Computed values

Compound  Method  Remark  Log10 of the apparent D in m²/s
hydrogen in rhodium with 2000 ppm added iridium under an applied +0.75 GPa at 150 °C  PBE with harmonic transition-state theory and trapping  positive pressure is hydrostatic tension  -12.01